DFT results

FePd₈Cu₂ (space group C2/m, no. 12), (001) biaxial strain, ε = +2% by HSE06 => density of states within about 0.4 eV of the Fermi level 0.395 states/eV per atom, spin polarisation near the Fermi level -47.91 %, largest spin moment on one atom 3.875 μB